Calculated properties

BrCl (bromine monochloride) (Cmcm) was studied in rev-vdW-DF2, where its E_f equals -0.14 eV per atom. BaTiAs₂O₈ (C2/m) was studied in r2SCAN with independent particles and HSE06's gap, at long wavelengths, where its independent-particle birefringence Δn in the long-wavelength limit equals 0.044 and its n(0) (IPA) equals 1.83. calcite-type indium borate was studied in r2SCAN, where its density ρ equals 5.49 g cm⁻³, its energy relative to competing phases equals -90 meV atom⁻¹ and its cohesive energy per atom equals 5.71 eV per atom. BiLaS (P4/nmm) was studied in r2SCAN, where its net magnetization equals 0.00 μB/atom. Within r2SCAN, TlBrO₃ (R3m) is found to have a cell volume per atom of 17.8 Å3/atom. Within r2SCAN, CoThB₄ (Cmmm) is found to have a B0 of 203 GPa. Zn2P2Se6 (P-31c) was studied in r2SCAN+rVV10, where its E_f equals -0.38 eV per atom. ScZn₂SbO₆ (R3) was studied in r2SCAN, where its maximum electromechanical coupling coefficient k_t² equals 1.7 %, its piezoelectric charge coefficient d33 along the direction of its maximum equals 3.7 pC/N, its piezoelectric coefficient e33 along the direction of its maximum equals 0.89 C m⁻², its maximum effective transverse piezoelectric coefficient e31,f equals 0.99 C m⁻², its g33,max equals 24.2 mV m/N and its maximum energy harvesting figure of merit e31,f²/ε equals 4.2 GPa.